DFT results

Q: What does r²SCAN give for Ca3YZr2As6 (C2/m)?
A: The N_3d(E$_F$) of Ca in states/(eV·Ca atom) is 0.10, the N_4d(E$_F$) of Y in states/(eV·Y atom) is 0.11, the N_4d(E$_F$) of Zr in states/(eV·Zr atom) is 0.13, the N_4s(E$_F$) of As in states/(eV·As atom) is 0.003 and the N_4p(E$_F$) of As in states/(eV·As atom) is 0.34.

Q: What does r2SCAN+rVV10 shifted to the HSE06 gap give for LiTlTcCl$_6$ (No. 163)?
A: The n$_o$(589 nm) is 2.13 and the c-axis refractive index at 589 nm is 2.20.

Q: What does r²SCAN give for VNi$_5$Al$_4$ (No. 123)?
A: The normalized volume derivative of the magnetic moment, (V/M)(dM/dV) is 1.84 and the inverse volume compressibility is 178 GPa.

Q: What does r²SCAN give for CrPt$_8$ (No. 139)?
A: The bulk resistivity times mean free path along the axis where the product is largest is 5.95 ×10⁻¹⁶ Ω m² and the transport spin polarisation is 4 %.

Q: What does r²SCAN give for RbNi$_4$As$_3$ (No. 123)?
A: The ε$_2$ at 3 eV excluding the intraband (Drude) term is 6.9 and the ε$_2$ at 5 eV excluding the intraband (Drude) term is 6.3.

Q: What does r2SCAN+rVV10 shifted to the HSE06 gap give for PBr$_7$ (No. 62)?
A: The static refractive index n(0) is 2.26, the electronic dielectric constant is 5.12, the refractive index at a wavelength of 589 nm is 2.55, the long-wavelength birefringence is 0.433, the birefringence at 589 nm is 0.590 and the direct absorption onset at α = 1 μm⁻¹ is 2.48 eV.

Task: estimate the r²SCAN result for TiW (No. 59).
Answer: nearest-neighbour bond length d(Ti–W) 2.63 Å and d$_{NN}$(W–W) 2.65 Å

Task: estimate the r²SCAN result for Ni$_8$Al$_2$P (No. 71).
Answer: N_3d(E$_F$) of Ni in states/(eV·Ni atom) 0.56, N_3p(E$_F$) of Al in states/(eV·Al atom) 0.27 and N_3p(E$_F$) of P in states/(eV·P atom) 0.27

Q: What does r2SCAN+rVV10 give for BaPtSb (No. 109)?
A: The DOS at E$_F$ is 0.49 per eV per atom.

Q: What does r2SCAN+U give for Ag$_3$CrF$_7$ (No. 65)?
A: The ħω_p is 0.96 eV, the square root of the mean-square Fermi velocity is 1.10 ×10⁵ m/s, the resistivity–mean free path product (ρλ) is 63.4 ×10⁻¹⁶ Ω m², the lowest Drude plasma frequency is 0.84 eV, the max. plasma freq. is 1.16 eV and the ρλ product along the best axis is 48.3 ×10⁻¹⁶ Ω m².

Q: What does r²SCAN give for La2Co2SnSi (P4mm)?
A: The bare conduction-electron plasma energy E$_p$ is 2.56 eV, the minimum unscreened plasma energy over polarizations is 1.44 eV, the lowest plasmon energy is 13.67 eV, the total solar absorptance of an opaque surface is 53 %, the VLT (10 nm film) is 31 % and the width of the hyperbolic region is 0.00 eV.

Q: What does r²SCAN give for MgPa$_8$S$_{17}$ (No. 12)?
A: The magnetization is 0.16 T and the spin polarization at the Fermi level is 100 %.

Q: What does r²SCAN give for Zn(AsF$_6$)F (No. 74)?
A: The electron DOS effective mass is 0.72 m0, the effective density of states for electrons at T = 300 K is 1.5e+19 cm⁻³, the energy difference between the first and second conduction bands is 1.46 eV, the effective mass (holes) is 2.5 m0, the density-of-states mass m$_d$* for holes is 3.0 m0 and the VB effective density of states at 300 K is 1.3e+20 cm⁻³.

Task: estimate the r2SCAN shifted to the HSE06 gap result for InAl$_2$P$_3$ (No. 9).
Answer: static refractive index n(0) 2.79, electronic dielectric constant 7.81, refractive index at a wavelength of 589 nm 3.03, long-wavelength birefringence 0.023, birefringence at 589 nm 0.032 and direct absorption onset at α = 1 μm⁻¹ 3.15 eV

Q: What does r2SCAN+rVV10 give for K2Li2UTe4 (C2/m, #12)?
A: The effective mass of electrons at an angle of 3° to the crystallographic a axis is 2.4 m0, the electron effective mass at 3° from c* is 15 m0 and the electron effective mass along b is 16 m0.

Q: What does r²SCAN give for Sr$_{14}$Nb$_6$O$_{29}$ (No. 1)?
A: The nearest-neighbour bond length d(Nb–O) is 1.81 Å and the nearest-neighbour bond length d(Sr–O) is 2.31 Å.